SnPS3, Tl_{Sn} center in a sheet, doped with 25% thallium / PBEsol (remark: doubtful) / work function Φ: 5.45 eV
Hf5Si3 in P63/mcm, Pb substituting for Si, 1 in 12 / MACE-MPA-0 (machine-learned potential) / substitutional energy: 2.53 eV
Zr2VN2 in C2/m / r2SCAN+SOC (remark: doubtful: it includes the strain energy of another functional's geometry) / formation energy: -1.53 eV/atom
CoPt2Cu2(10-11) surface in R-3m, 9.2 Å thick film / PBEsol / ⟨d_NN⟩: 2.495 Å / separation of the film's two opposite outermost atomic planes: 8.597 Å / smallest interatomic separation: 2.434 Å
SnGeTe2 in Pm, Pb_{Ge} center (site 2 of 2), 1 out of 8 / r2SCAN / substitutional energy: -0.92 eV
AuInCr4S8 in F-43m, neutral V_{S} center (next to 3 Cr and 1 In), supercell size: 28 atoms / r2SCAN / average outward displacement of the defect's nearest neighbors: -0.126 Å / maximum displacement of a host atom from its unrelaxed position: 0.697 Å
CsHg2GaSe4 in I222 / PBEsol (remark: without LO-TO splitting) / highest-frequency Γ mode without LO–TO splitting: 243 1/cm
cubic Hf3N4 in I-43d, Ti substituting for Hf, 1 in 12 / HSE06 / computed widest DOS gap near the Fermi level E_F: 1.714 eV / computed HOMO-LUMO energy gap ΔE_HL: 1.714 eV [observed: undoped Hf3N4 (cubic (c-Hf3N4), I-43d): band gap 1.8 eV]
RbBS3(001) surface in P2_1/c, 8.4 Å thick film / WC / computed direct gap E_g,dir: 2.288 eV
LaNiAgSi2 in P4/nmm / LDA (remark: doubtful: it includes the strain energy of another functional's geometry) / formation energy: -0.70 eV/atom
Sb2Se2Te in R3m, As substituting for Se (6-fold site), 1 in 14 / r2SCAN+D3(BJ) / cell length a: 4.098 Å / c: 29.50 Å / average nearest-neighbor distance at the 6-coordinate dopant site: 2.907 Å / change in average atomic volume: -0.884 %
Ba5Ca(010) surface in Amm2, 4.3 Å thick film / HSE06 / computed E_g: 0.00 eV
Mg3CdO4 in Cmmm, Ga substituting for Cd, 1 in 4 / PBEsol / substitutional energy: 0.08 eV
BaIrSnGe in P4/nmm / HSE06 / computed E_g: 0.00 eV
Bi2Sb2Te3Se3, 2D sheet / r2SCAN+D3(BJ) (remark: doubtful) / E_vac − E_VBM: 5.43 eV
TiAu2(101) surface in I4/mmm, 9.5 Å thick film / HISS / computed E_g: 0.00 eV